DFT results

At the r²SCAN level, NiAl (nickel monoaluminide) in #221 (relaxed [111] tensile loading at a fixed hydrostatic pressure of 8 GPa, with the pressurized crystal as the stress and strain reference) (remark: past the first instability in r2SCAN) shows a strain enthalpy (at 30% tensile strain) of 473.3 meV/atom and a strain enthalpy (at 32.5% tensile strain) of 519.8 meV/atom.
At the rev-vdW-DF2 level, the band of the O-H stretch of weakly hydrogen-bonded OH bonded to Hf (one mode per cell) at the reacting site before the step (O)2HfCl2* + H2O → (O)2HfCl(OH)* + HCl (earlier: HfCl4 binds at O-H and loses Cl as HCl, then the grafted group loses Cl as HCl to another O-H) on hydroxylated monoclinic HfO2(-111), with 2.3 terminal OH and 2.3 bridging OH per nm² (1.3 nm² cell) (remark: not checked against measurements) shows an infrared intensity (per cell, field normal to the surface) of 19 km/mol.
According to HSE06 on r2SCAN geometries, an O atom (bonded to 2 In and 1 Ga; to 3 In and 1 Ga without the defect; 2.85 Å from the defect) at interstitial H (charge -1; as a hydroxyl; nearest metals Ga at 2.5 Å, In at 2.6 Å, In at 2.8 Å, In at 2.9 Å and In at 3.0 Å) in indium gallium oxide (amorphous, 1 In per 1 Ga) (remark: such values missed their lab check; a learned potential made the glass; metals trap two of the electrons, and in HSE06 such forms are almost never as stable as charge +1; includes a lasting rearrangement of the glass) has a quadrupole coupling C_Q of ¹⁷O of 5.77 MHz.
According to optB86b-vdW, a parallel bilayer of HfS2 in AbC CaB stacking (site letters run upward through the stack, cations lowercase and anions uppercase) (remark: not checked against measurements; sensitive to the choice of valence shells) has an energy relative to AbC AbC stacking of 74.28 meV per unit cell and an interlayer spacing between the facing atomic planes of 3.495 Å.
According to rev-vdW-DF2, the reaction acac* → CH3C(CH)O* + CH3CO* on Ru(10-15) (acac: acetylacetonate) (remark: not checked against measurements) has a reaction energy (each species adsorbed separately) of 0.04 eV.
At the PBE0-D3(BJ) on r2SCAN+rVV10 geometries level, the reaction Si-O + HCl → Si-Cl + H-O of one molecule with one Si-O bond in glassy SiO₂ (one representative site, d(Si–O) = 1.61 Å, ∠Si–O–Si = 158°, attacked Si bound to 4 O, leaving O to 2 Si) (remark: barely checked against measurements; a learned potential made the glass; probably about 0.2 eV too low, to judge by coupled cluster on molecules) shows a transition-state energy (relative to the free gas and the empty glass) of 1.52 eV and an activation barrier (from the molecule's lowest state beside the bond) of 1.46 eV.
According to transition-state theory with Eckart tunneling on ωB97M-V//ωB97X-D3(BJ), the gas-phase reaction CH3CH2OH + SiH(NH2)3 → H2 + Si(NH2)3(OCH2CH3) (second reactant: a molecular model of a hydride on nitride; surface modeled: silicon nitride) (remark: not checked against measurements) has a log10 of the reaction probability per collision (100 °C, high-pressure limit) of -20.1, a log10 of the reaction probability per collision (200 °C, high-pressure limit) of -17.2, a log10 of the reaction probability per collision (300 °C, high-pressure limit) of -15.3 and a log10 of the reaction probability per collision (400 °C, high-pressure limit) of -13.9.
According to PBEsol on rescaled r2SCAN geometries, interstitial O in Al3Sc in Pm-3m (most stable site, O next to 3 Al and 1 Sc, O taken from H2O with release of H2) (remark: not checked against measurements) has a solution energy (without zero-point energy) of -0.26 eV and a solution energy (with zero-point energy from r2SCAN) of -0.47 eV.
At the HSE06 level, substitutional Ca on the Al site (Ca_Al) in corundum (aluminum(III) oxide) (charge-state-specific ground-state geometry) (remark: not checked against measurements) shows a lowest principal value of the elastic dipole (positive if it expands the crystal) (charge -1, Fermi level at the valence band top) of 10.1 eV, a middle principal value of the elastic dipole (positive if it expands the crystal) (charge -1, Fermi level at the valence band top) of 26.1 eV and a highest principal value of the elastic dipole (positive if it expands the crystal) (charge -1, Fermi level at the valence band top) of 26.1 eV.
At the ωB97M-V//ωB97X-D3(BJ) level, the gas-phase dissociation CF3OCHF2⁻ (in loosely held pieces) → CHF2O + CF3⁻ (parent molecule: difluoromethyl trifluoromethyl ether) (remark: not checked against measurements) shows a dissociation energy at 0 K of 3.07 eV.
According to HSE06 ΔSCF, the mean line of the regular O atoms inside the amorphous Al2O3 in a stack of non-crystalline Al₂O₃ layer over a non-crystalline InGaZn₄O₇ underlayer (remark: one small model of the interface; includes this model's interface dipole) has a core-level O 1s binding-energy shift (relative to the mean line inside the amorphous InGaZn4O7) of 0.48 eV.
According to HSE06 on r2SCAN geometries, a Ga atom (bonded to 4 O at 1.83 to 1.93 Å) in non-crystalline In–Ga–Zn oxide with [In]:[Ga]:[Zn] = 2:2:1 (melt-quench model no. 1, without defects) (remark: such values missed their lab check; a learned potential made the glass) has a quadrupole coupling C_Q of ⁷¹Ga of 20.4 MHz.
According to rev-vdW-DF2, CH2N adsorbed on Si-terminated C54-TiSi2(111) has a net Bader charge on the adsorbate of -1.55 e, a work function change on adsorption (one adsorbate per 1.36 nm²) of -0.24 eV and a highest harmonic wavenumber of the adsorbate of 3089 cm-1.
According to r2SCAN+rVV10//rev-vdW-DF2, cyclo[CH(SiI₂)CHCHCHCH]* → cyclo[CH(SiI)CHCHCHCH]* + I* on Ru/Si-terminated CsCl-type RuSi(110) (remark: not checked against measurements) has a reaction energy (each species adsorbed separately) of -0.37 eV.
According to B2GP-PLYP-D3(BJ)//ωB97X-D3(BJ), the gas-phase dissociative ionization e⁻ + TeMeCl → TeMe + Cl⁺ + 2 e⁻ (remark: not checked against measurements) has a thermochemical threshold energy at 0 K of 15.44 eV.
At the LDA level, AlN:Lu (41.7 cat%), layered hexagonal structure with the layers fixed flat (zero external stress, random alloy modelled by one Al₂₈Lu₂₀N₄₈ SQS) (remark: not checked against measurements) shows a lattice constant a of 3.522 Å and a lattice constant c of 4.421 Å.
At the r2SCAN + T-matrix and Boltzmann transport level, substitutional W on the Ga site (W_Ga) in zinc-blende gallium monophosphide (q = -1, defect density 1×10²⁰ cm⁻³, without phonon-carrier scattering) (remark: this method missed its lab check on dopants that give free carriers; the defect's scattering is probably a little low) shows a lattice thermal conductivity at 200 K of 57.7 W/(m K), a lattice thermal conductivity at 400 K of 32.6 W/(m K) and a lattice thermal conductivity at 600 K of 23.4 W/(m K).
According to ωB97M-V//ωB97X-D3(BJ), the gas-phase ion-pair formation e⁻ + SnH3(tBu) → SnH3⁻ + tBu⁺ + e⁻ (remark: not checked against measurements) has a thermochemical threshold energy at 0 K of 7.24 eV.
At the ωB97M-V//ωB97X-D3(BJ) level, the gas-phase reaction Si(CH3)2(N(CH3)2)2 + SiF(OH)(OSiH3)2 → Si(CH3)2(N(CH3)2)(OSiF(OSiH3)2) + HN(CH3)2 (second reactant: a molecular model of a silanol beside a fluoride; surface modeled: silica) (remark: not checked against measurements; part of the path wasn't followed, so the barrier may be higher) shows an activation enthalpy at 298 K (from separated reactants, singlet path) of 13.1 kJ/mol.
According to unimolecular rate theory on r2SCAN-D4//PBE0-D3(BJ), gaseous CH3CCN(CH3)CH3 (10 Pa in N₂ carrier gas at 100 Pa) (remark: the same calculation in ωB97M-V missed its lab check on main-group rates; faster routes may be missing) has a log10 of an upper bound on the total one-step unimolecular decomposition rate in s⁻¹ (100 °C) of -12.2, a log10 of an upper bound on the total one-step unimolecular decomposition rate in s⁻¹ (200 °C) of -5.6, a log10 of an upper bound on the total one-step unimolecular decomposition rate in s⁻¹ (300 °C) of -1.4, a log10 of an upper bound on the total one-step unimolecular decomposition rate in s⁻¹ (400 °C) of 1.4 and a temperature at which an upper bound on the total one-step unimolecular decomposition rate reaches 0.01 s⁻¹ of 280 °C.
At the harmonic transition-state theory on RPBE//rev-vdW-DF2 level, the reaction NH3* → NH2* + H* on Mo(110) precovered with 2.7 CH2CHCH2 per nm² (1.12 nm² cell) (remark: the barrier may be too high, as the path starts above the reactants' lowest state; any barrier to entering the layer is left out) shows a log10 of the reaction probability per collision from the gas (300 °C, if the layer doesn't block it) of -8.4.
At the PBEsol on HSE06 geometries level, N at an interstitial site adjacent to substitutional P on the Si site (Nᵢ–P_Si) in 4H-carborundum (polytype: 4H, site: Si (k), charge: +1, electron spin: 1/2, defect point group: ~C1) shows a net spin on all the C atoms of 0.77 electrons, a net spin on all the N atoms of 0.08 electrons, a net spin on all the P atoms of 0.02 electrons and a net spin on all the Si atoms of 0.13 electrons.
According to r2SCAN+rVV10, the etch step (*NH)2(*O)Si(OH) + HF(g) + NH3(g) → (*NH)2(*O)SiF + H2O(g) + NH3(g) (HF replacing OH, with NH3 as the proton's relay) on non-crystalline Si₂N₂O with functional groups at areal densities of 1.7 nm⁻² (NH₂), 3.4 nm⁻² (OH) and 3.4 nm⁻² (NH) (1.18 nm² slab cell, reaction at the Si with starting bonds of 1.62 and 1.66 Å to O and 1.70 and 1.73 Å to N, of which the 1.62 Å one is cleaved) (remark: one patch of a glass that a learned potential made; one site of one small amorphous model; the surface is metastable, as it has a lower form) has a highest occupied level of the slab (before the step, relative to vacuum) of -5.58 eV and a lowest unoccupied level of the slab (before the step, relative to vacuum) of -1.15 eV.
According to r2SCAN-D4//ωB97X-D3(BJ), the gas-phase dissociative electron attachment e⁻ + SiH2(NHMe2) → SiH2⁻ + HNMe2 (remark: not checked against measurements) has a thermochemical threshold energy at 0 K of 0.16 eV.
At the HSE06-D3(BJ)//r2SCAN+rVV10 level, the etch step (*Si)(*SiH)2SiH + HF(g) + NH3(g) → (*Si)(*SiH)2SiF + H2(g) + NH3(g) (HF replacing H, with NH3 as the proton's relay) on H-Si(110) surface with each top Si atom singly terminated (1.25 nm² supercell) (remark: its k-points omit Γ, so the gap may be too wide) shows a calculated gap of the thin slab with its surface states (before the step) of 2.51 eV, a highest occupied level of the slab (before the step, relative to vacuum) of -5.54 eV, a lowest unoccupied level of the slab (before the step, relative to vacuum) of -3.03 eV, a calculated gap of the thin slab with its surface states (at the transition state) of 2.43 eV, a calculated gap of the thin slab with its surface states (after the step, with any gaseous product gone) of 2.51 eV and a highest occupied level of the slab (after the step, with any gaseous product gone, relative to vacuum) of -5.70 eV.
At the r2SCAN with semicore states level, an O atom (bonded to 3 In and 1 Zn at 2.06 to 2.18 Å) in non-crystalline In–Ga–Zn oxide with [In]:[Ga]:[Zn] = 4:2:3 (melt-quench model no. 6, without defects) (remark: such values missed their lab check; a learned potential made the glass) shows a quadrupole coupling C_Q of ¹⁷O of -3.05 MHz.
At the LDA level, an antiparallel bilayer of boron phosphide on MoS2 in AbA Cb stacking (sites lettered from the bottom, anions in capitals, strained to a common lattice) (remark: not checked against measurements) shows an energy relative to AbA Ba stacking of -30.85 meV per unit cell, an interlayer spacing between the facing atomic planes of 3.156 Å, an electrostatic potential step (vacuum above minus below) of 317.0 mV, an interlayer shear mode of rigid layers of 33.0 cm-1 and an interlayer breathing mode of rigid layers of 61.0 cm-1.
According to RPBE//r2SCAN+rVV10, the etch step *CuI + *I → CuI2(g) (the Cu is an adatom, and takes I from the terrace) on Cu(111) + 1.1 I nm⁻² (terrace) (surface unit cell of 0.88 nm²) (remark: not checked against measurements; the open-shell product is less sure) has an overall barrier (largest rise from any state to a later one, desorption included) of 1.94 eV.
At the LDA on r2SCAN+rVV10 geometries level, a freestanding HfO₂ membrane with (1̄11) faces and 6 cation layers, derived from the monoclinic P21/c polymorph (bare, doped with 1 Ce for Hf per 44 Å² cell, dopants in the second cation layer) (remark: not checked against measurements) shows a solution energy (taking up fluorite CeO2 and giving off monoclinic HfO2) of 0.881 eV per Ce and a change on doping in the vacuum-level step (face near the dopants minus far face) of 0.00 eV.
At the LC-ωPBE-D3(BJ)/SMD//B3LYP-D4 with no outer waters level, the displacement of H₂O from [Fe(H₂O)₆]³⁺ by C₂H₃N₃ to form [Fe(C₂H₃N₃)(H₂O)₅]³⁺ in aqueous solution (ligand, in any protonation state: 1,2,4-triazole) (remark: the same calculation in ωB97M-V/SMD missed its lab check; the method's mean absolute error on like measurements is 8.8 log units) shows a log10 of the binding constant at 25 °C of 2.9.
According to ωB97M-V/SMD//B3LYP-D4, the first transition state in the aqueous cleavage of the Si-C bond of SiF3-CH3 (a cluster model of a low-k organosilicate) by HF (3 further explicit waters, etchant at 1 mol/L, associative path; at this point: Si-F forms and 2 H transfers) has a Si-C Wiberg bond order (bond to the leaving group) of 0.84, an intrinsic atomic orbital charge on the central Si of 1.98 e, an intrinsic atomic orbital charge on the leaving C of -0.94 e and a Si-F Wiberg bond order (forming bond) of 0.17.
According to HSE06, a Ga dangling bond (backed by three N) with Si in place of the Ga near the interface of SiO2 on the polar faces of Al0.25Ga0.75N (depth 0.6 Å in Al₀.₂₅Ga₀.₇₅N from interface 1 between metal-polar (0001) Al₀.₂₅Ga₀.₇₅N and SiO₂) (remark: one site in one model; one charge is only metastable; the defect moves or rebonds away from this site; this method missed its lab check) has a transition level above valence band of Al0.25Ga0.75N (0/-1) of 4.07 eV, a transition level above valence band of Al0.25Ga0.75N (0/-2) of 4.06 eV and a transition level above valence band of Al0.25Ga0.75N (-1/-2) of 4.06 eV.